Calculations on monoclinic Eu3Na2 in C2/m, monoclinic with r2SCAN+rVV10 yield a volume of 40.5 A^3/atom.
With DFT-r2SCAN, we obtain for orthorhombic Pt8NbTi in Amm2, orthorhombic a calculated density of 18.38 g/cc, an energy relative to competing phases of 14 meV atom⁻¹, a crystal binding energy relative to isolated atoms of 6.33 eV/atom and a density of states at the Fermi level of 0.57 per eV per atom.
With DFT-r2SCAN, we obtain for the (011) surface of La3Rh2Cu2Zn4 in Immm (remark: on (011), nearest to La and Rh) a r2SCAN dissociative adsorption energy of CH4 (adjacent fragments) of -0.09 eV.
Calculations on hexagonal ZrHf2TlS6 in P-62m, hexagonal with DFT-r2SCAN yield a magnetization M of 0.00 μ_B/atom.
Calculations on trigonal Ag2TeCl6 in P-31m, trigonal with r2SCAN+rVV10 yield a magnetization M of 0.00 μ_B/atom.
With r2SCAN+rVV10, we obtain for tetragonal ThNTe in P4/nmm, tetragonal a volume of 22.3 A^3/atom.
With DFT-r2SCAN, we obtain for tetragonal VNa2PN4 in I-4, tetragonal a magnetization M of 0.00 μ_B/atom.
Calculations on hexagonal PtRb2H6 in P63mc, hexagonal with DFT-r2SCAN yield a calculated density of 4.22 g/cc, an energy relative to competing phases of 19 meV atom⁻¹ and a crystal binding energy relative to isolated atoms of 2.81 eV/atom.
Calculations on Sn incorporated into Al44Ga4N48 with HSE (32% exact exchange) yield an energy of formation from the unstrained binaries of 3 meV per cation.
With VASP (PBE), we obtain for the (001) surface of Ga-containing Si at +3% strain and a relative H chemical potential of −0.4 eV an E_surf of 0.656 J/m2, a chemical potential for surface clearing of -0.960 eV, an avg. surface stress of 0.278 N/m, a distance in chemical potential to a phase boundary of 0.23 eV and an E_seg of -0.455 eV.
Calculations on YTeF in P4/nmm with DFT-r2SCAN yield a magnetization M of 0.00 μ_B/atom.
Calculations on tetragonal AuPt3UTh in P-4m2, tetragonal with DFT-r2SCAN yield a volume of 21.0 A^3/atom.
Calculations on tantalum-doped WS2 containing 25 mol% MoS2, with a dopant concentration of 10^20.62 cm⁻³, after growth in 10^−4 bar of hydrogen at 800 °C and anion share 1 followed by annealing at 675 °C with our DFT code (r2SCAN) (remark: hydrogen from H2 or its compound with the anion, whichever gives it the lower chemical potential) yield a log₁₀ of the hole density in cm⁻³ of 20.62 and a thermodynamic supersaturation of 0.164 eV.
Calculations on PrGaSi in I41md with DFT-r2SCAN (remark: 4f moments left out) yield a magnetization M of 0.00 μ_B/atom.
Calculations on a (100) slab of cubic Ni4ZrCa in F-43m, cubic (NM calculation) with DFT-r2SCAN yield a work function Φ of 3.36 eV.
With VASP (PBEsol with hybrid band edges), we obtain for MoSe2, doped with 10^19.2 cm⁻³ Nb, grown at 1100 °C with anion share 0.7 a log₁₀ of the hole density in cm⁻³ of 18.23 and a thermodynamic supersaturation of -0.939 eV.
With DFT-r2SCAN, we obtain for hexagonal BaGeSi3O9 in P63, hexagonal a calculated Eg (direct) of 5.54 eV.
Calculations on the (100) surface of CuFeS2 in I-42d with r2SCAN+rVV10 yield a work function Φ of 6.03 eV.
With DFT-r2SCAN, we obtain for hexagonal Ir3Mo in P63/mmc, hexagonal a magnetization M of 0.00 μ_B/atom.
With r2SCAN+rVV10, we obtain for monoclinic thallium tetrafluoroaluminate in C2/c, monoclinic a hole self-trapping energy of 1.04 eV, a single-particle level of the hole polaron measured from the VBM of 2.53 eV and an energy barrier for small-polaron hopping of holes of 0.20 eV.
With DFT-HSE06, we obtain for trigonal HgSb2O6 in P-31m, trigonal a calculated band gap of 2.17 eV.
With DFT-r2SCAN, we obtain for Tb2ThNi2 in C2/m a calculated density of 9.78 g/cc, an energy relative to competing phases of 11 meV atom⁻¹ and a density of states at the Fermi level of 0.78 per eV per atom.
With DFT-r2SCAN, we obtain for Pt3Ga7 in Im-3m a volume of 17.0 A^3/atom.
Calculations on orthorhombic neodymium phosphate in C222, orthorhombic with DFT-r2SCAN (remark: 4f moments left out) yield a magnetization M of 0.00 μ_B/atom.
Calculations on ScAlCO in P63mc with DFT-r2SCAN yield a modulus of rigidity (G) of 128 GPa and a Young's modulus of 312 GPa.
Calculations on a (101) slab of tetragonal TaLiN2 in I41/amd, tetragonal with DFT-r2SCAN yield a specific surface energy of 0.91 J/m2.
With r2SCAN+rVV10, we obtain for orthorhombic Al2Pt2RaLi in Cmmm, orthorhombic a calculated density of 8.83 g/cc, an energy relative to competing phases of 190 meV atom⁻¹, a crystal binding energy relative to isolated atoms of 4.49 eV/atom and a density of states at the Fermi level of 0.52 per eV per atom.
With DFT-r2SCAN, we obtain for rhombohedral VLa2LiO6 in R-3, rhombohedral a volume of 11.6 A^3/atom.
With our DFT code and PySCF (periodic CASCI), we obtain for Cs2NaInCl6 doped with trivalent molybdenum at an applied pressure of 2 GPa a ²E energy of 1.167 eV, a Stokes shift of the quartet T2 excited state of 0.566 eV and an emission photon energy of 1.167 eV.
Calculations on TiN on a 1.4 nm/0.5 nm HfO2/SiO2 gate dielectric (2 O-plane N, 2 contact-plane Sc) with our DFT code (LDA) yield a threshold voltage Vth of -0.194 V, a log10(JG) of 0.904 A/cm², a channel charge Qch/q of 19.0 10¹²/cm², a WF_eff of 4.00 eV and an ideal work of separation of 7.50 J/m2.
Calculations on rhombohedral Hg2CaSrO4 in R-3m, rhombohedral with DFT-r2SCAN yield a ΔEf of -1.87 eV/atom.
Calculations on hexagonal Mg2Sc in P63/mmc, hexagonal with DFT-r2SCAN yield a calculated band gap of 0.00 eV.